DFT results

Within r²SCAN, UAg2O2F4 [C2/m] is found to have a hole mass (along c) of 3.2 m_e, a hole mass (along b) of 18 m_e and a hole mass (normal to the bc plane) of 30 m_e.
Within r²SCAN, Ga2InBiS6 [C2/c] is found to have a hole mass (at 16° from the normal to the bc plane) of 0.83 m_e, a hole mass (at 16° from c) of 1.9 m_e and a hole mass (along b) of 2.3 m_e.